We ran PBEsol on ordered Ba₀.₂₅Ca₀.₇₅Al₂ (#156) and found that its ΔE_f is -0.29 eV/atom.

When B₂LaNRh₂ (#139) is calculated with r2SCAN, the ΔE_f is -1.06 eV/atom.

When Au₂MgSiTe₄ (#82) is calculated with PET-OMat-S (machine-learned potential), the ΔE_f is -0.23 eV/atom.

When Ce₂N₂Te (#164) is calculated with HSE06, the ΔE_f is -1.74 eV/atom.

We ran PBEsol on hexagonal NV₂ and found that its ΔE_f is -1.12 eV/atom. Experimentally, it has a formation enthalpy of -264.5 kJ/mol (298 K).

We ran optB88-vdW on As₂InNaO₇ (#5) (remark: doubtful: it includes the strain energy of another functional's geometry) and found that its ΔE_f is -1.60 eV/atom.

When Sn2CGe (R3m) is calculated with PET-OMAD-S (machine-learned potential), the ΔE_f is 0.61 eV/atom.

When Li₈PoTe₃ (#221) is calculated with r2SCAN, the ΔE_f is -1.15 eV/atom.

When IrNi₂ (#187) is calculated with PET-OMat-S (machine-learned potential), the ΔE_f is 0.08 eV/atom.

We ran r²SCAN+D3(BJ) on CaIn₂O₄ (#227) and found that its ΔE_f is -2.29 eV/atom.

We ran PBEsol on CoGe₂IrY (#119) and found that its ΔE_f is -0.72 eV/atom.

We ran PBEsol on AgAlMg₂Te₄ (#121) and found that its ΔE_f is -0.55 eV/atom.

When AgGaTe2 (R3m) is calculated with r2SCAN, the ΔE_f is -0.24 eV/atom. Experiment gives AgGaTe2 (I-42d) a formation enthalpy of -140.2 kJ/mol.

When ordered WGe₀.₂₅Si₁.₇₅ (#25) is calculated with SevenNet-l3i5 (machine-learned potential), the ΔE_f is -0.30 eV/atom.

We ran PBEsol on AsAu₂CuTe₄ (#121) and found that its ΔE_f is 0.06 eV/atom.

We ran rev-vdW-DF2 on AlGa₄InNSb₅ (#8) (remark: doubtful: it includes the strain energy of another functional's geometry) and found that its ΔE_f is -0.04 eV/atom.